DFT results

Q: What does GW (G₀W₀@PBE) give for KMgP (space group P4/nmm)?
A: The calculated bandgap is 2.7 eV.

Task: estimate the mBJ result for MoS2Te2W (space group P-6m2).
Answer: calculated bandgap 0.0 eV

Q: What does GW (G₀W₀@PBE) give for Al2PAs (space group P3m1) (-3% uniaxial strain along [0001])?
A: The calculated bandgap is 2.2 eV.

Task: estimate the r2SCAN meta-GGA result for ordered Ge0.25Si0.75 (space group R3m).
Answer: calculated bandgap 0.7 eV